{"compound": "RbCu2Br2Cl", "space_group": "No. 63", "method": "r2SCAN+rVV10", "average electron effective mass [m_0]": 0.37}
{"compound": "Na5AuCl4", "space_group": "No. 139", "method": "r2SCAN+rVV10 shifted to the HSE06 gap", "long-wavelength refractive index": 1.86, "ε∞": 3.45, "refractive index n (λ = 589 nm)": 1.96, "long-wavelength birefringence": 0.090, "double refraction for 589 nm light": 0.161, "photon energy at which the direct absorption coefficient reaches 1 μm⁻¹ [eV]": 3.32}
{"compound": "CuGa5S8", "space_group": "No. 5", "method": "r²SCAN", "G [GPa]": 32.1, "Young's modulus E [GPa]": 79.8, "Poisson's coefficient ν": 0.24, "calculated density [g/cm³]": 3.84, "bulk modulus −V(∂P/∂V) [GPa]": 51.9, "universal anisotropy index A^U": 0.85}
{"compound": "La3Ga3Si2", "space_group": "No. 63", "method": "r²SCAN", "heat of formation [eV/atom]": -0.8}